- Sc2HgN in P63/mmc: r²SCAN ρ_calc 7.58 g cm⁻³, energy above the lowest-energy combination of other phases 81 meV atom⁻¹, E_coh 4.58 eV per atom, total density of states (TDOS) at E_F 0.67 per eV per atom
- CuAu-ordered CuInS2: derived from AMSET without the carriers' screening of phonons (r²SCAN's bands fitted to HSE06's, with spin-orbit coupling), and from the phonons' Boltzmann equation (r²SCAN) dimensionless figure of merit at 600 K, optimised over electron concentration, with the phonon thermal conductivity scaled from 300 K 0.097
- kesterite-type Cu2MgSnSe4: r²SCAN V/N 24 Å3/atom
- La2RuAu in Amm2, orthorhombic: r²SCAN, intrinsic part, bands filled at 300 K SHC for spin along the spin-current direction (r2SCAN) 45 ħ/e S/cm, r2SCAN SHC 7 ħ/e S/cm